Computed values

α-Al2O3 in R-3c, Mg on Al's site next to Mg on Al's site, charge -1, spin 1/2, about C1 symmetry, nucleus: Al with 6 O at 1.83 to 1.95 Å, 1.95 Å from the atom with the most spin; DD-PBE0 on HSE06 geometries (remark: the isotropic part lacks core polarization); a$_{iso}$(²⁷Al): -14.2 MHz; axial part b of the aluminum-27 hyperfine interaction (A∥ = A$_{iso}$ + 2b): 1.05 MHz
wurtzite AlN in P63mc, Ge on Al's site next to Y on Al's site, charge 0, spin 1/2, about C1 symmetry, nucleus: Al with 4 N at 1.87 to 1.89 Å, 3.17 Å from the atom with the most spin; HSE06 (remark: this charge is never the stable one; the isotropic part lacks core polarization); a$_{iso}$(²⁷Al): 29.0 MHz; axial part b of the aluminum-27 hyperfine interaction (A∥ = A$_{iso}$ + 2b): 2.24 MHz